Calculated properties

PBEsol run on AuAgRb8Br6 (Immm) (remark: doubtful) finished: electron band mass = 0.56 mₑ
PBEsol run on AlB4N5 (I-4m2), (100)-plane biaxial strain: -1% finished: electron band mass = 0.50 mₑ
HSE06 run on ZrPbP2O8 (C2/m) (remark: doubtful) finished: electron band mass = 1.68 mₑ
rVV10 run on ZrCu2O3 (P2_1/m) finished: electron band mass = 0.97 mₑ